First-principles data

Within optB88-vdW//r²SCAN+rVV10, the reaction MoO2Br* + H2 → MoHOBr(OH)* on non-crystalline SiO₂ with 4.1 OH nm⁻², on which O-H* + MoO₂Br₂ → O-MoO₂Br* + HBr has taken place (1.45 nm² surface unit cell) (remark: not checked against measurements; a lower path may exist; one patch of a glass that a learned potential made; the slab has a lower form) is found to have an activation energy Ea referenced to the adsorbed state of 1.62 eV and a transition-state level, with the zero of energy at the separated reactants of 1.44 eV.
The reaction Ge2H6(g) → GeH3* + GeH3* (dissociative adsorption) at two bonded surface atoms (bare Si and bare Si) on otherwise hydrogen-covered silicon (110) surface (surface cell area 1.25 nm²) was studied in r²SCAN+rVV10 (remark: this method missed its lab check on barriers), where its Ea (relative to the adsorbed state) equals 0.43 eV, its ΔE‡ measured from the infinitely separated reactants equals -0.10 eV and its overall activation energy, largest rise from any state to a later one equals 0.43 eV.
The reaction Si2H6(g) → Si2H5* + H* (dissociative adsorption; Si2H5 goes to the Si atom and H to the As atom) at the two atoms of one dimer (bare Si and bare As) on clean silicon (001) surface with a 2×1 reconstruction (surface cell area 2.36 nm²) was studied in rev-vdW-DF2//r²SCAN+rVV10 (remark: r2SCAN+rVV10 missed its lab check on barriers; a lower path may exist), where its Ea (relative to the adsorbed state) equals 1.04 eV, its ΔE‡ measured from the infinitely separated reactants equals 0.42 eV and its overall activation energy, largest rise from any state to a later one equals 1.04 eV.
Within HSE06-D3(BJ)//r²SCAN+rVV10, the reaction Si2H6(g) → Si2H5* + H* (dissociative adsorption; Si2H5 goes to the Ge atom and H to the Si atom) at neighbouring atoms of two dimers in one row (bare Si and bare Ge) on clean Si(001)-2×1 (2.36 nm² cell) (remark: r2SCAN+rVV10 missed its lab check on barriers; a state with two lone dangling bonds may have a lower, spin-polarized form) is found to have an Ea (relative to the adsorbed state) of 0.56 eV, a ΔE‡ measured from the infinitely separated reactants of -0.25 eV, a ΔE‡_rev of 1.93 eV and an overall activation energy, largest rise from any state to a later one of 0.56 eV.
Within ωB97M-V//r²SCAN+rVV10, the reaction C3H9OSi* + H* → C3H10OSi at a full inhibitor layer of (dimethylamino)trimethylsilane (bound by SiMe3(NMe2) + H* → SiC3H9* + C2H7N; 3.0 per nm²) on hydroxylated monoclinic ZrO₂(-111) with 4.5 bridging OH nm⁻² (1.33 nm² surface unit cell) (remark: r2SCAN+rVV10 missed its lab check on layers' densities and losses) is found to have an activation energy barrier of 0.71 eV, a reaction energy excluding product desorption of 0.67 eV, a ΔE_rxn (separated products) of 2.18 eV and a byproduct desorption energy, E_des of 1.51 eV.
The reaction Si-O + H2O → Si-OH + H-O of one molecule with one Si-O bond in Na₂Si₂O₅ in the amorphous state (single typical site, bond length 1.63 Å, target Si coordination: 4 O, leaving O coordination: 2 Si and 1 Na, angles to the bond at O: 117°, 122°) was studied in rev-vdW-DF2 on r²SCAN+rVV10 geometries (remark: barely checked against measurements; a learned potential made the glass; other bonds change too; probably about 0.2 eV too low, to judge by coupled cluster on molecules; the search is unsure in glasses with a metal; the highest of 2 saddles; includes the molecule's move from another atom, where it may react more easily; a higher saddle may lie on the way), where its ΔE‡ relative to the molecule's lowest minimum beside the bond equals 2.11 eV.
The reaction O-H* + MoCl5 → O-MoCl4* + HCl at a full inhibitor layer of bis(dimethylamino)dimethylsilane (bound by SiMe2(NMe2)2 + H* → SiC4H12N* + C2H7N; 3.1 per nm²), less one molecule per cell, on a-Ta₂O₅ (4.7 OH/nm²) (1.27 nm² surface unit cell) was studied in rev-vdW-DF2//r²SCAN+rVV10 (remark: not checked against measurements; an unconfirmed saddle; one patch of a glass that a learned potential made; other bonds change too; the adsorbed precursor is ionized, so this holds only at about one per cell; the slab has a lower form), where its activation energy Ea referenced to the adsorbed state equals 0.44 eV.
The reaction AsH3 → AsH2* + H* on a-Al₂O₃ (7.2 OH/nm²) (1.11 nm² surface unit cell) was studied in HSE06-D3(BJ)//r²SCAN+rVV10 (remark: r2SCAN+rVV10 missed its lab check on barriers; one patch of a glass that a learned potential made; the slab has a lower form), where its activation energy Ea referenced to the adsorbed state equals 2.07 eV and its transition-state level, with the zero of energy at the separated reactants equals 1.59 eV.